LDA gives Sc2InAlN4 (Cmmm) a reciprocal of the direction-averaged inverse hole effective mass of 0.297 m0. SevenNet-l3i5+D3(BJ) (machine-learned potential) gives HfSn₃S₂Se₆ (P3m1, trigonal) (remark: without LO-TO splitting) a highest Γ-point phonon frequency of 303 1/cm.